tetragonal HfSrO₃ (100) (space group I4/mcm), 11.4 Å film
functional: PBEsol
electron affinity χ: 2.2 eV

TiNbC2 (space group R-3m), (11-20) surface, 9.3 Å film
functional: LDA
mean density of states in a window of roughly ±0.2 eV centred on EF: 0.381 states/eV per atom

Ga6Te2SSe3, sheet
functional: r²SCAN
remark: doubtful
VBM depth below vacuum: 5.8 eV

In2TeSe (space group Cm), sheet, 2 layers
functional: HSE06@PBE
remark: doubtful
electron affinity χ: 4.1 eV

GeSn₄SiN₈ (space group Pm)
functional: PBEsol
formation energy referenced to the Pm phases of GeSi₅N₈ and GeSn₅N₈: 36.73 meV atom⁻¹

Mg3ZnTe4 (space group Cmmm)
functional: PET-OMAD-S (machine-learned potential)
atomic volume: 25 A^3/atom

W₂TaN₃ (space group P6̄m2), point defect Nᵢ⁰, 24-atom cell
functional: r²SCAN
mean density of states in a window of roughly ±0.4 eV centred on EF: 0.360 states/eV per atom

InTe (space group Fm3̄m)
functional: PW91
mean density of states in a window of roughly ±0.2 eV centred on EF: 0.501 states/eV per atom
average vF: 9.288 10⁵ m/s

alpha-SnO (space group P4/nmm), neutral O vacancy, 32-atom cell, Sn-rich
functional: PBE+D3(BJ)
E_f: 1.2 eV

MoWSi₄ (100) (space group Cmmm), 4.6 Å film
functional: PBE
WF: 4.3 eV

Cd₂MgCl₆ (space group P3̄1m)
functional: PBE+D3(BJ)
atomic volume: 24 A^3/atom

Al₂GaIn₂Sb₅ (space group Imm2)
functional: PBE
minimum optical phonon frequency ω_min at the Γ point (imaginary modes negative): 39.39 cm⁻¹